First-principles data

ScNpMoO₆ (P4₂nm, No. 102) was studied in HSE, where its calculated VBM–CBM gap equals 1.94 eV.